DFT results

Ra2DyBiO6 [Fm-3m] was studied in r2SCAN+rVV10, where its ρ equals 9.41 g/cc and its signed distance to the hull of all other phases (positive above) equals -128 meV per atom.

Mg2PtCd2 [Pn-3m] was studied in r2SCAN, where its ρ equals 6.60 g/cc, its signed distance to the hull of all other phases (positive above) equals 109 meV per atom, its cohesion energy equals 2.59 eV per atom and its electronic density of states at the Fermi level N(EF) equals 0.21 per eV per atom.

As measured, CoO (rock salt, Fm-3m) has a density of 6.44 g/cm³ (303 K, X-ray density). zinc-blende CoO was studied in PBE+U, where its ρ equals 5.10 g/cc.

Within HSE06, Na9Sm6NbO16 [P-42m] is found to have a ρ of 5.40 g/cc and a signed distance to the hull of all other phases (positive above) of 7 meV per atom.

Within r2SCAN, Ba4MnO5 [Pmmn] is found to have a ρ of 5.93 g/cc, a signed distance to the hull of all other phases (positive above) of 31 meV per atom and a cohesion energy of 5.16 eV per atom.

Experiment gives CoSO4 (Pnma) a density of 3.71 g/cm³ (H0_9 type). β-CoSO4 was studied in r2SCAN+U, where its ρ equals 3.75 g/cc.

PbC2O4 [P4_2/mnm] was studied in r2SCAN+rVV10, where its ρ equals 4.93 g/cc, its signed distance to the hull of all other phases (positive above) equals 139 meV per atom and its cohesion energy equals 5.52 eV per atom.

Within r2SCAN+U, RbCr2F6 [C2/m] is found to have a ρ of 3.61 g/cc and a signed distance to the hull of all other phases (positive above) of 20 meV per atom.

ThMn4Al8 [I4/mmm] was studied in r2SCAN, where its ρ equals 5.34 g/cc, its signed distance to the hull of all other phases (positive above) equals -5 meV per atom, its cohesion energy equals 4.01 eV per atom and its electronic density of states at the Fermi level N(EF) equals 0.44 per eV per atom.

Within r2SCAN, CoBeB [Cmcm] is found to have a ρ of 5.64 g/cc.

Mg2NiSi [P6_3/mmc] was studied in r2SCAN, where its ρ equals 3.49 g/cc, its signed distance to the hull of all other phases (positive above) equals 179 meV per atom, its cohesion energy equals 3.35 eV per atom and its electronic density of states at the Fermi level N(EF) equals 0.34 per eV per atom.

PbAu2Se2 [I41/amd] was studied in r2SCAN+rVV10, where its ρ equals 9.88 g/cc, its signed distance to the hull of all other phases (positive above) equals 96 meV per atom and its cohesion energy equals 3.43 eV per atom.

Al3SbSe4 [P2_1/m] was studied in r2SCAN+rVV10, where its ρ equals 4.02 g/cc and its cohesion energy equals 3.92 eV per atom.

CH2NCl5 [P2_1/m] was studied in r2SCAN+D4, where its ρ equals 1.92 g/cc and its signed distance to the hull of all other phases (positive above) equals 125 meV per atom.

CaIn2Pb2 [Cmmm] was studied in r2SCAN+rVV10, where its ρ equals 8.27 g/cc, its signed distance to the hull of all other phases (positive above) equals 50 meV per atom, its cohesion energy equals 3.05 eV per atom and its electronic density of states at the Fermi level N(EF) equals 0.38 per eV per atom.

Experiment gives HfS2 (hexagonal, P-3m1) a density of 6.03 g/cm³ (theoretical density). HfS2 [P6_3mc] was studied in PBE, where its ρ equals 5.02 g/cc, its signed distance to the hull of all other phases (positive above) equals -84 meV per atom and its cohesion energy equals 5.75 eV per atom.